Simulation summary

crystal & system & method & q_Rh (Hirshfeld, product 1) [e] & length of the new carbon–hydrogen bond in the second reaction product [Å] & second-product Mayer bond order for the newly created C–H bond & Hirshfeld charge at the C center of the second product [e] \\
\hline
the gas-phase abstraction Rh(Me-amd)(CO)2 + CH3 → Rh(CH3NC(CH3)NCH2)(CO)2 + CH4 & Me-amd: N,N'-dimethylacetamidinate & ωB97X-D3(BJ) & 0.19 & 1.10 & 1.00 & -0.17 \\